Relaxed structures from a DFT study of the etch step *GaCl2 + HCl(g) → *GaCl2-Cl + H (on 1 N), where Cl is shared with Ga and Ga (HCl splitting its H-Cl bond) on GaN(0001), with three Cl for every four top Ga atoms

They can include metastable forms and reference structures, such as a clean host or a free molecule. Learned potentials proposed many of the starting structures, and made any amorphous part.

A slab (Cl10Ga48H10N48), relaxed in r2SCAN+rVV10 with the first 57 atoms held:
116
Lattice="11.0056 0 0 -5.5028 9.5311 0 0 0 27.5" pbc="T T F"
H 1.829 0.009 6
H -0.906 1.589 6
H 1.829 3.167 6
H 7.332 3.187 6
H 4.597 4.766 6
H 7.332 6.345 6
H 1.829 6.364 6
H -0.906 7.943 6
H 1.829 9.522 6
N 7.339 0.003 7.02
N 4.586 1.589 6.954
N 10.085 1.589 7.02
N 1.836 3.18 7.02
N 7.339 3.174 7.02
N -0.917 4.766 6.954
N 4.582 4.766 7.02
N -3.667 6.357 7.02
N 1.836 6.351 7.02
N -0.921 7.943 7.02
N 4.586 7.943 6.954
N -3.667 9.528 7.02
Ga 3.708 0.068 7.603
Ga 0.917 1.589 7.639
Ga 6.341 1.589 7.603
Ga 3.708 3.109 7.603
Ga -1.795 3.245 7.603
Ga 0.838 4.766 7.603
Ga 6.42 4.766 7.639
Ga -1.795 6.286 7.603
Ga 3.708 6.422 7.603
Ga 0.917 7.943 7.639
Ga 6.341 7.943 7.603
Ga 3.708 9.463 7.603
N 3.668 0 9.56
N 9.171 0 9.56
N 0.917 1.589 9.56
N 6.42 1.589 9.56
N -1.834 3.177 9.56
N 3.668 3.177 9.56
N 0.917 4.766 9.56
N 6.42 4.766 9.56
N -1.834 6.354 9.56
N 3.668 6.354 9.56
N -4.586 7.943 9.56
N 0.917 7.943 9.56
Ga 1.834 0 10.198
Ga 7.337 0 10.198
Ga -0.917 1.589 10.198
Ga 4.586 1.589 10.198
Ga 1.834 3.177 10.198
Ga 7.337 3.177 10.198
Ga -0.917 4.766 10.198
Ga 4.586 4.766 10.198
Ga -3.669 6.354 10.198
Ga 1.834 6.354 10.198
Ga -0.917 7.943 10.198
Ga 4.586 7.943 10.198
N 1.842 0.001 12.146
N 7.312 0.017 12.127
N 4.575 1.578 12.143
N 10.085 1.58 12.144
N 1.829 3.184 12.144
N 7.363 3.2 12.147
N 4.591 4.731 12.148
N -0.903 4.762 12.144
N 1.862 6.368 12.127
N 7.306 6.366 12.15
N -0.92 7.911 12.13
N 4.583 7.956 12.145
Ga 9.137 0.001 12.779
Ga 0.917 1.589 12.779
Ga 6.411 1.626 12.77
Ga 3.654 3.149 12.819
Ga -1.804 3.178 12.817
Ga 0.935 4.795 12.779
Ga 6.419 4.766 12.817
Ga -1.861 6.326 12.777
Ga 3.705 6.343 12.772
Ga 0.917 7.944 12.752
Ga 6.404 7.968 12.822
Ga -1.818 9.501 12.781
N 9.064 0.014 14.724
N 0.916 1.59 14.705
N 6.394 1.675 14.696
N 0.985 4.853 14.724
N -1.894 6.284 14.708
N 3.755 6.332 14.7
N 0.918 7.945 14.678
N -1.793 9.432 14.727
N 3.629 3.103 14.79
N -1.753 3.179 14.786
N 6.418 4.767 14.768
N 6.376 8.01 14.799
Ga 7.223 0.043 15.333
Ga 1.925 6.434 15.332
Ga -0.894 7.826 15.337
Ga 1.869 0.047 15.394
Ga 4.573 1.499 15.442
Ga 10.107 1.537 15.393
Ga 1.778 3.186 15.395
Ga 7.383 3.204 15.4
Ga 4.584 4.711 15.406
Ga -0.828 4.789 15.448
Ga 7.292 6.377 15.405
Ga 4.511 8 15.442
Cl 2.816 7.362 17.249
Cl 10.451 0.326 17.298
Cl 5.983 0.365 17.251
Cl 2.743 0.967 17.295
Cl 0.514 3.516 17.286
Cl -0.536 6.639 17.259
Cl 7.818 3.231 17.526
Cl 4.379 4.322 17.533
Cl 7.045 6.745 17.544
H -2.622 5.482 19.333
Cl -1.816 5.142 20.275

A slab (Cl10Ga48H10N48), relaxed in r2SCAN+rVV10 with the first 57 atoms held:
116
Lattice="11.0056 0 0 -5.5028 9.5311 0 0 0 27.5" pbc="T T F"
H 1.829 0.009 6
H -0.906 1.589 6
H 1.829 3.167 6
H 7.332 3.187 6
H 4.597 4.766 6
H 7.332 6.345 6
H 1.829 6.364 6
H -0.906 7.943 6
H 1.829 9.522 6
N 7.339 0.003 7.02
N 4.586 1.589 6.954
N 10.085 1.589 7.02
N 1.836 3.18 7.02
N 7.339 3.174 7.02
N -0.917 4.766 6.954
N 4.582 4.766 7.02
N -3.667 6.357 7.02
N 1.836 6.351 7.02
N -0.921 7.943 7.02
N 4.586 7.943 6.954
N -3.667 9.528 7.02
Ga 3.708 0.068 7.603
Ga 0.917 1.589 7.639
Ga 6.341 1.589 7.603
Ga 3.708 3.109 7.603
Ga -1.795 3.245 7.603
Ga 0.838 4.766 7.603
Ga 6.42 4.766 7.639
Ga -1.795 6.286 7.603
Ga 3.708 6.422 7.603
Ga 0.917 7.943 7.639
Ga 6.341 7.943 7.603
Ga 3.708 9.463 7.603
N 3.668 0 9.56
N 9.171 0 9.56
N 0.917 1.589 9.56
N 6.42 1.589 9.56
N -1.834 3.177 9.56
N 3.668 3.177 9.56
N 0.917 4.766 9.56
N 6.42 4.766 9.56
N -1.834 6.354 9.56
N 3.668 6.354 9.56
N -4.586 7.943 9.56
N 0.917 7.943 9.56
Ga 1.834 0 10.198
Ga 7.337 0 10.198
Ga -0.917 1.589 10.198
Ga 4.586 1.589 10.198
Ga 1.834 3.177 10.198
Ga 7.337 3.177 10.198
Ga -0.917 4.766 10.198
Ga 4.586 4.766 10.198
Ga -3.669 6.354 10.198
Ga 1.834 6.354 10.198
Ga -0.917 7.943 10.198
Ga 4.586 7.943 10.198
N 1.844 0.001 12.144
N 7.311 0.017 12.128
N 4.575 1.579 12.144
N 10.085 1.58 12.144
N 1.829 3.184 12.145
N 7.364 3.199 12.147
N 4.591 4.732 12.149
N -0.903 4.762 12.143
N 1.862 6.368 12.129
N 7.305 6.365 12.148
N -0.919 7.911 12.128
N 4.582 7.956 12.144
Ga 9.137 0.001 12.779
Ga 0.917 1.587 12.777
Ga 6.411 1.627 12.772
Ga -1.803 3.179 12.818
Ga 3.654 3.15 12.819
Ga 0.934 4.796 12.78
Ga 6.42 4.765 12.818
Ga -1.863 6.327 12.774
Ga 3.706 6.344 12.775
Ga 0.916 7.942 12.753
Ga 6.404 7.968 12.818
Ga -1.817 9.5 12.78
N 9.063 0.015 14.725
N 0.917 1.586 14.703
N 6.394 1.677 14.7
N 0.983 4.853 14.725
N -1.897 6.287 14.703
N 3.758 6.335 14.705
N 0.917 7.944 14.681
N -1.791 9.43 14.725
N 3.629 3.105 14.793
N -1.75 3.181 14.787
N 6.419 4.765 14.77
N 6.377 8.012 14.787
Ga 7.223 0.043 15.332
Ga 1.925 6.434 15.336
Ga -0.896 7.822 15.339
Ga 1.869 0.041 15.391
Ga 4.571 1.497 15.442
Ga 10.109 1.538 15.392
Ga 1.776 3.184 15.388
Ga 7.386 3.205 15.406
Ga 4.585 4.712 15.402
Ga -0.832 4.798 15.448
Ga 7.289 6.381 15.408
Ga 4.519 8.006 15.447
Cl 10.461 0.289 17.287
Cl 5.99 0.35 17.252
Cl 2.756 0.949 17.294
Cl 0.539 3.486 17.288
Cl -0.544 6.598 17.256
Cl 2.8 7.337 17.26
Cl 7.836 3.23 17.53
Cl 4.41 4.295 17.541
Cl 7.036 6.745 17.533
H 2.805 5.061 19.369
Cl 1.938 5.336 20.276

A slab (Cl10Ga48H10N48), relaxed in r2SCAN+rVV10 with the first 57 atoms held:
116
Lattice="11.0056 0 0 -5.5028 9.5311 0 0 0 27.5" pbc="T T F"
H 1.829 0.009 6
H -0.906 1.589 6
H 1.829 3.167 6
H 7.332 3.187 6
H 4.597 4.766 6
H 7.332 6.345 6
H 1.829 6.364 6
H -0.906 7.943 6
H 1.829 9.522 6
N 7.339 0.003 7.02
N 4.586 1.589 6.954
N 10.085 1.589 7.02
N 1.836 3.18 7.02
N 7.339 3.174 7.02
N -0.917 4.766 6.954
N 4.582 4.766 7.02
N -3.667 6.357 7.02
N 1.836 6.351 7.02
N -0.921 7.943 7.02
N 4.586 7.943 6.954
N -3.667 9.528 7.02
Ga 3.708 0.068 7.603
Ga 0.917 1.589 7.639
Ga 6.341 1.589 7.603
Ga 3.708 3.109 7.603
Ga -1.795 3.245 7.603
Ga 0.838 4.766 7.603
Ga 6.42 4.766 7.639
Ga -1.795 6.286 7.603
Ga 3.708 6.422 7.603
Ga 0.917 7.943 7.639
Ga 6.341 7.943 7.603
Ga 3.708 9.463 7.603
N 3.668 0 9.56
N 9.171 0 9.56
N 0.917 1.589 9.56
N 6.42 1.589 9.56
N -1.834 3.177 9.56
N 3.668 3.177 9.56
N 0.917 4.766 9.56
N 6.42 4.766 9.56
N -1.834 6.354 9.56
N 3.668 6.354 9.56
N -4.586 7.943 9.56
N 0.917 7.943 9.56
Ga 1.834 0 10.198
Ga 7.337 0 10.198
Ga -0.917 1.589 10.198
Ga 4.586 1.589 10.198
Ga 1.834 3.177 10.198
Ga 7.337 3.177 10.198
Ga -0.917 4.766 10.198
Ga 4.586 4.766 10.198
Ga -3.669 6.354 10.198
Ga 1.834 6.354 10.198
Ga -0.917 7.943 10.198
Ga 4.586 7.943 10.198
N -0.931 1.617 12.143
N 4.576 1.583 12.146
N 1.833 3.167 12.143
N 7.335 3.187 12.142
N 4.573 4.736 12.147
N -0.924 4.771 12.143
N 1.843 6.361 12.144
N 7.332 6.357 12.132
N -0.882 7.941 12.146
N 4.589 7.943 12.132
N -3.672 9.53 12.131
N 1.839 9.525 12.143
Ga 9.186 0.009 12.776
Ga 0.902 1.58 12.781
Ga 6.418 1.589 12.757
Ga 3.653 3.149 12.829
Ga -1.85 3.205 12.822
Ga 0.918 4.767 12.756
Ga 6.406 4.774 12.783
Ga 3.687 6.345 12.778
Ga -1.836 6.37 12.777
Ga -4.588 7.946 12.788
Ga 0.949 7.942 12.834
Ga -1.835 9.511 12.778
N 9.213 0.026 14.7
N 0.875 1.563 14.704
N 6.415 1.589 14.683
N 0.92 4.77 14.683
N 6.385 4.79 14.71
N 3.721 6.327 14.705
N -1.84 6.399 14.706
N -4.589 7.948 14.732
N -1.838 9.472 14.706
N 3.618 3.088 14.835
N -1.884 3.265 14.819
N 1.019 7.941 14.837
Ga -3.674 6.363 15.347
Ga 7.402 0.078 15.39
Ga 4.614 1.488 15.381
Ga -0.954 1.652 15.44
Ga 1.734 3.159 15.39
Ga 7.243 3.187 15.387
Ga -0.879 4.854 15.382
Ga 1.909 6.278 15.383
Ga 4.588 7.947 15.361
Ga -3.673 9.529 15.364
Ga 4.555 4.701 15.453
Ga -0.847 7.936 15.453
Cl 5.222 0.104 17.224
Cl 8.313 1.334 17.205
Cl 0.201 2.997 17.208
Cl 5.721 3.429 17.235
Cl 2.803 5.066 17.226
Cl -0.333 6.287 17.233
Cl 1.945 0.244 17.511
Cl 7.365 6.298 17.525
Cl 4.309 7.976 17.508
H -2.745 4.763 19.011
Cl -2.227 3.867 19.78

A slab (Cl10Ga48H10N48), relaxed in r2SCAN+rVV10 with the first 57 atoms held:
116
Lattice="11.0056 0 0 -5.5028 9.5311 0 0 0 27.5" pbc="T T F"
H 1.829 0.009 6
H -0.906 1.589 6
H 1.829 3.167 6
H 7.332 3.187 6
H 4.597 4.766 6
H 7.332 6.345 6
H 1.829 6.364 6
H -0.906 7.943 6
H 1.829 9.522 6
N 7.339 0.003 7.02
N 4.586 1.589 6.954
N 10.085 1.589 7.02
N 1.836 3.18 7.02
N 7.339 3.174 7.02
N -0.917 4.766 6.954
N 4.582 4.766 7.02
N -3.667 6.357 7.02
N 1.836 6.351 7.02
N -0.921 7.943 7.02
N 4.586 7.943 6.954
N -3.667 9.528 7.02
Ga 3.708 0.068 7.603
Ga 0.917 1.589 7.639
Ga 6.341 1.589 7.603
Ga 3.708 3.109 7.603
Ga -1.795 3.245 7.603
Ga 0.838 4.766 7.603
Ga 6.42 4.766 7.639
Ga -1.795 6.286 7.603
Ga 3.708 6.422 7.603
Ga 0.917 7.943 7.639
Ga 6.341 7.943 7.603
Ga 3.708 9.463 7.603
N 3.668 0 9.56
N 9.171 0 9.56
N 0.917 1.589 9.56
N 6.42 1.589 9.56
N -1.834 3.177 9.56
N 3.668 3.177 9.56
N 0.917 4.766 9.56
N 6.42 4.766 9.56
N -1.834 6.354 9.56
N 3.668 6.354 9.56
N -4.586 7.943 9.56
N 0.917 7.943 9.56
Ga 1.834 0 10.198
Ga 7.337 0 10.198
Ga -0.917 1.589 10.198
Ga 4.586 1.589 10.198
Ga 1.834 3.177 10.198
Ga 7.337 3.177 10.198
Ga -0.917 4.766 10.198
Ga 4.586 4.766 10.198
Ga -3.669 6.354 10.198
Ga 1.834 6.354 10.198
Ga -0.917 7.943 10.198
Ga 4.586 7.943 10.198
N 1.829 0.034 12.129
N 4.616 1.576 12.13
N 10.06 1.575 12.148
N 1.847 3.178 12.142
N 7.339 3.212 12.147
N -0.889 4.745 12.15
N 4.583 4.756 12.143
N 1.827 6.365 12.144
N 7.326 6.362 12.142
N -0.94 7.924 12.128
N 4.596 7.943 12.146
N 1.829 9.515 12.141
Ga 3.669 0 12.749
Ga 0.889 1.616 12.78
Ga 6.458 1.599 12.773
Ga 3.687 3.146 12.78
Ga -1.835 3.178 12.81
Ga 0.948 4.764 12.817
Ga 6.405 4.793 12.822
Ga -1.843 6.317 12.773
Ga 3.669 6.354 12.773
Ga 0.881 7.942 12.786
Ga -4.569 7.974 12.781
Ga 3.652 9.504 12.819
N 6.51 1.608 14.7
N 0.856 1.656 14.708
N 3.734 3.089 14.725
N -1.862 6.267 14.702
N 3.668 6.354 14.701
N 0.808 7.93 14.729
N -4.541 8.043 14.726
N -1.835 9.53 14.679
N -1.834 3.176 14.763
N 1.001 4.763 14.787
N 6.381 4.839 14.791
N 3.625 9.461 14.79
Ga 1.856 0.118 15.339
Ga 4.678 1.509 15.333
Ga -1.033 7.901 15.339
Ga 10.04 1.563 15.402
Ga 7.339 3.23 15.403
Ga -0.869 4.736 15.4
Ga 4.529 4.757 15.391
Ga -3.684 6.442 15.444
Ga 1.855 6.406 15.391
Ga 4.621 7.897 15.391
Ga 1.764 9.473 15.449
Ga 1.922 3.149 15.45
Cl 5.563 0.601 17.255
Cl 2.204 1.326 17.262
Cl 3.286 4.441 17.289
Cl 5.509 6.98 17.29
Cl -2.252 7.59 17.261
Cl 2.205 7.631 17.292
Cl 9.784 1.187 17.532
Cl 7.144 3.634 17.53
Cl -0.421 4.695 17.527
H 9.181 3.059 19.391
Cl -1.844 3.197 20.668

A slab (Cl10Ga48H10N48), relaxed in r2SCAN+rVV10 with the first 57 atoms held:
116
Lattice="11.0056 0 0 -5.5028 9.5311 0 0 0 27.5" pbc="T T F"
H 1.829 0.009 6
H -0.906 1.589 6
H 1.829 3.167 6
H 7.332 3.187 6
H 4.597 4.766 6
H 7.332 6.345 6
H 1.829 6.364 6
H -0.906 7.943 6
H 1.829 9.522 6
N 7.339 0.003 7.02
N 4.586 1.589 6.954
N 10.085 1.589 7.02
N 1.836 3.18 7.02
N 7.339 3.174 7.02
N -0.917 4.766 6.954
N 4.582 4.766 7.02
N -3.667 6.357 7.02
N 1.836 6.351 7.02
N -0.921 7.943 7.02
N 4.586 7.943 6.954
N -3.667 9.528 7.02
Ga 3.708 0.068 7.603
Ga 0.917 1.589 7.639
Ga 6.341 1.589 7.603
Ga 3.708 3.109 7.603
Ga -1.795 3.245 7.603
Ga 0.838 4.766 7.603
Ga 6.42 4.766 7.639
Ga -1.795 6.286 7.603
Ga 3.708 6.422 7.603
Ga 0.917 7.943 7.639
Ga 6.341 7.943 7.603
Ga 3.708 9.463 7.603
N 3.668 0 9.56
N 9.171 0 9.56
N 0.917 1.589 9.56
N 6.42 1.589 9.56
N -1.834 3.177 9.56
N 3.668 3.177 9.56
N 0.917 4.766 9.56
N 6.42 4.766 9.56
N -1.834 6.354 9.56
N 3.668 6.354 9.56
N -4.586 7.943 9.56
N 0.917 7.943 9.56
Ga 1.834 0 10.198
Ga 7.337 0 10.198
Ga -0.917 1.589 10.198
Ga 4.586 1.589 10.198
Ga 1.834 3.177 10.198
Ga 7.337 3.177 10.198
Ga -0.917 4.766 10.198
Ga 4.586 4.766 10.198
Ga -3.669 6.354 10.198
Ga 1.834 6.354 10.198
Ga -0.917 7.943 10.198
Ga 4.586 7.943 10.198
N 1.835 0.007 12.133
N -0.921 1.606 12.146
N 4.613 1.589 12.14
N 4.586 4.739 12.139
N 1.824 6.333 12.143
N 7.311 6.352 12.134
N 4.579 7.921 12.121
N -0.906 7.961 12.131
N 1.842 9.517 12.125
N 1.825 3.179 12.16
N 7.358 3.182 12.153
N -0.933 4.806 12.169
Ga -1.869 6.411 12.745
Ga 3.678 9.514 12.745
Ga 3.677 0.017 12.777
Ga 0.908 1.585 12.791
Ga 6.458 1.579 12.792
Ga -1.818 3.213 12.839
Ga 3.672 3.151 12.794
Ga 0.89 4.766 12.843
Ga 6.41 4.75 12.804
Ga 3.663 6.326 12.777
Ga 0.934 7.932 12.784
Ga 6.403 7.953 12.767
N 3.68 0.029 14.708
N 6.524 1.547 14.729
N 0.893 1.566 14.747
N 6.396 4.736 14.742
N 3.667 6.278 14.699
N -1.997 6.611 14.723
N 0.958 7.917 14.709
N 6.379 7.976 14.695
N 3.707 9.459 14.667
N 3.691 3.08 14.757
N -1.789 3.201 14.795
N 0.91 4.725 14.8
H -1.547 5.73 14.935
Ga 10.031 1.519 15.324
Ga -3.657 9.519 15.344
Ga 4.713 1.545 15.401
Ga 1.87 3.14 15.36
Ga 7.182 6.362 15.409
Ga 4.552 7.85 15.362
Ga -0.826 8.039 15.403
Ga 1.914 9.479 15.412
Ga 7.357 3.181 15.481
Ga 4.554 4.699 15.452
Ga 1.85 6.325 15.468
Ga -0.64 4.328 16
Cl 8.683 1.451 17.244
Cl 5.695 3.045 17.232
Cl 0.067 6.32 17.228
Cl 2.877 7.949 17.17
Cl -0.239 9.461 17.22
Cl -2.556 4.743 17.269
Cl 3.06 4.735 17.253
Cl 5.86 6.626 17.271
Cl 0.486 2.967 17.418
Cl 1.932 0.022 17.52

A slab (Cl10Ga48H10N48), relaxed in r2SCAN+rVV10 with the first 57 atoms held:
116
Lattice="11.0056 0 0 -5.5028 9.5311 0 0 0 27.5" pbc="T T F"
H 1.829 0.009 6
H -0.906 1.589 6
H 1.829 3.167 6
H 7.332 3.187 6
H 4.597 4.766 6
H 7.332 6.345 6
H 1.829 6.364 6
H -0.906 7.943 6
H 1.829 9.522 6
N 7.339 0.003 7.02
N 4.586 1.589 6.954
N 10.085 1.589 7.02
N 1.836 3.18 7.02
N 7.339 3.174 7.02
N -0.917 4.766 6.954
N 4.582 4.766 7.02
N -3.667 6.357 7.02
N 1.836 6.351 7.02
N -0.921 7.943 7.02
N 4.586 7.943 6.954
N -3.667 9.528 7.02
Ga 3.708 0.068 7.603
Ga 0.917 1.589 7.639
Ga 6.341 1.589 7.603
Ga 3.708 3.109 7.603
Ga -1.795 3.245 7.603
Ga 0.838 4.766 7.603
Ga 6.42 4.766 7.639
Ga -1.795 6.286 7.603
Ga 3.708 6.422 7.603
Ga 0.917 7.943 7.639
Ga 6.341 7.943 7.603
Ga 3.708 9.463 7.603
N 3.668 0 9.56
N 9.171 0 9.56
N 0.917 1.589 9.56
N 6.42 1.589 9.56
N -1.834 3.177 9.56
N 3.668 3.177 9.56
N 0.917 4.766 9.56
N 6.42 4.766 9.56
N -1.834 6.354 9.56
N 3.668 6.354 9.56
N -4.586 7.943 9.56
N 0.917 7.943 9.56
Ga 1.834 0 10.198
Ga 7.337 0 10.198
Ga -0.917 1.589 10.198
Ga 4.586 1.589 10.198
Ga 1.834 3.177 10.198
Ga 7.337 3.177 10.198
Ga -0.917 4.766 10.198
Ga 4.586 4.766 10.198
Ga -3.669 6.354 10.198
Ga 1.834 6.354 10.198
Ga -0.917 7.943 10.198
Ga 4.586 7.943 10.198
N 1.832 0.005 12.135
N 4.611 1.585 12.129
N 7.36 3.18 12.148
N 4.589 4.745 12.131
N 1.821 6.335 12.148
N 7.312 6.353 12.134
N 4.576 7.919 12.129
N -0.904 7.963 12.134
N 1.85 9.518 12.13
N -0.916 1.602 12.153
N 1.822 3.183 12.153
N -0.939 4.804 12.169
Ga -1.868 6.412 12.745
Ga 3.673 0.019 12.774
Ga 0.917 1.589 12.795
Ga 6.453 1.58 12.783
Ga -1.819 3.207 12.84
Ga 3.674 3.155 12.769
Ga 6.414 4.748 12.795
Ga 0.884 4.767 12.841
Ga 3.66 6.32 12.783
Ga 0.936 7.939 12.794
Ga 6.4 7.949 12.774
Ga 3.684 9.515 12.767
N 3.671 0.042 14.706
N 6.506 1.554 14.711
N 3.701 3.092 14.707
N 6.404 4.728 14.726
N 3.657 6.261 14.711
N -1.99 6.621 14.725
N 0.959 7.938 14.726
N 6.38 7.964 14.706
N 3.724 9.461 14.704
N 0.919 1.585 14.755
N -1.791 3.186 14.796
N 0.89 4.733 14.797
H -1.501 5.76 14.936
Ga 10.058 1.531 15.346
Ga 1.898 3.174 15.349
Ga -3.661 9.519 15.346
Ga 4.701 1.562 15.379
Ga 4.564 4.684 15.438
Ga 7.189 6.345 15.406
Ga 4.549 7.831 15.379
Ga -0.834 8.062 15.407
Ga 1.915 9.511 15.436
Ga 7.354 3.171 15.468
Ga 1.833 6.336 15.468
Ga -0.661 4.323 15.998
Cl 8.406 1.374 17.211
Cl 5.563 3.041 17.199
Cl 2.867 4.534 17.213
Cl -2.654 4.712 17.246
Cl 0.001 6.251 17.244
Cl 5.768 6.549 17.245
Cl 2.848 7.825 17.199
Cl -0.295 9.408 17.242
Cl 0.214 2.818 17.426
Cl -3.641 9.491 17.525
